First-principles data

TlPbTmCl6 [P-31c, No. 163]
functional: DFT-HSE06
remark: 4f levels left out
computed direct band gap: 4.97 eV

K2ZrGe2O6 [C2/m]
functional: DFT-HSE06
computed direct band gap: 4.99 eV
computed energy gap including spin-orbit interaction: 4.81 eV

Ba2NdCu3O6 [P4/mmm, No. 123]
functional: DFT-HSE06
remark: 4f levels left out
computed direct band gap: 2.80 eV

NaCoPu2O8 [Cmmm, No. 65]
functional: DFT-HSE06
computed direct band gap: 0.12 eV

Na5Li3Ti2S8 [C2/c, No. 15]
functional: DFT-HSE06
computed direct band gap: 3.47 eV
computed energy gap including spin-orbit interaction: 3.37 eV

CsPuRuO6 [P-1, No. 2]
functional: DFT-HSE06
computed direct band gap: 1.76 eV

ordered RuSb0.5As1.5 [Pm, No. 6]
functional: DFT-HSE06
computed direct band gap: 1.18 eV
computed energy gap including spin-orbit interaction: 0.64 eV
computed lowest direct bandgap including spin-orbit interaction: 1.13 eV

AgAsS2 [C2/c, No. 15]
functional: DFT-HSE06
computed direct band gap: 1.49 eV
computed energy gap including spin-orbit interaction: 1.41 eV
experiment: AgAsS2 (phase not stated): smallest direct gap 2.14 eV (293 K, photoconductivity spectral maximum), band gap 1.95 eV

double perovskite Ca2TiSiO6
functional: GW (G0W0 from r2SCAN)
computed direct band gap: 4.71 eV
quasiparticle residue at the top of the valence band: 0.76
quasiparticle weight at the conduction band minimum: 0.75

Na2Ce(CO3)(PO4) [P2_1/m, No. 11]
functional: DFT-HSE06
computed direct band gap: 4.55 eV

C20H24Mo2N2O8 [P-1, No. 2]
functional: r2SCAN+rVV10
computed direct band gap: 1.66 eV

La2MnVO6 [P2_1/c, No. 14]
functional: DFT-HSE06
computed direct band gap: 1.71 eV

C9H6N12S4Zn4 [R3m]
functional: DFT-HSE06
computed direct band gap: 4.87 eV
computed energy gap including spin-orbit interaction: 4.86 eV

RaSc2F8 [C2, No. 5]
functional: DFT-HSE06
computed direct band gap: 8.90 eV
computed energy gap including spin-orbit interaction: 8.86 eV
computed lowest direct bandgap including spin-orbit interaction: 8.86 eV

hexagonal LiBH4 [P63mc]
functional: DFT-HSE06
computed direct band gap: 8.49 eV
computed energy gap including spin-orbit interaction: 8.13 eV

RbCuFeBr5 [P1, No. 1]
functional: r2SCAN+U+rVV10
computed direct band gap: 0.56 eV

CuMn2Cl6 [C2/m, No. 12]
functional: r2SCAN+U+rVV10
computed direct band gap: 0.38 eV

Cu2GaAsSe4 [I-42m]
functional: DFT-r2SCAN
computed direct band gap: 0.55 eV

C15H14N4O [P-1, No. 2]
functional: r2SCAN+rVV10
computed direct band gap: 3.60 eV

ordered RbBr0.625Cl0.375 [R-3m, No. 166]
functional: r2SCAN+rVV10
computed direct band gap: 4.97 eV

C18H16O4 [P-1, No. 2]
functional: DFT-HSE06
computed direct band gap: 3.35 eV
computed energy gap including spin-orbit interaction: 3.32 eV

ordered PbTe0.8Se0.2 [I4/mmm, No. 139]
functional: DFT-HSE06
computed direct band gap: 0.86 eV
computed energy gap including spin-orbit interaction: 0.11 eV
computed lowest direct bandgap including spin-orbit interaction: 0.11 eV

Cs2PdClF3 [Amm2, No. 38]
functional: DFT-HSE06
computed direct band gap: 3.90 eV
computed energy gap including spin-orbit interaction: 3.83 eV

C3H7N3O5 [C2/c, No. 15]
functional: DFT-HSE06
computed direct band gap: 6.72 eV
computed energy gap including spin-orbit interaction: 6.71 eV